{"compound": "(Be_Mg)_8 in wurtzite MgO, 16-f.u. cell", "system": "one SQS supercell, lattice and ions fully relaxed", "method": "HSE06 on r²SCAN+rVV10 geometries", "remark": "not checked against measurements; the rock-salt cell is probably only metastable; the rock-salt cell is far from its ideal form; the wurtzite cell's phonons weren't tested", "energy difference from the rocksalt polymorph [meV per formula unit]": -61.9}